Calculations on amorphous Fe82P13Co5 with r2SCAN meta-GGA (remark: a learned potential made the glass) yield a density of 7.351 g/cm³, a mean coordination of 12.5, a mean bond length of 2.574 Å and a formation energy of -0.0347 eV/atom.
With r2SCAN meta-GGA, we obtain for melt-quenched amorphous Ge9Se67S24 (remark: a learned potential made the glass) a static dielectric constant of 6.79.
Calculations on melt-quenched amorphous As14Se86 with r2SCAN with HSE06's shift (remark: a learned potential made the glass; this method failed a lab check: Tauc gap, between like materials) yield a calculated Tauc gap of 1.48 eV.
Calculations on melt-quenched amorphous Al0.57Zr0.22Hf0.21O1.063N0.434 with r2SCAN meta-GGA (remark: a learned potential made the glass) yield a static dielectric constant of 16.7.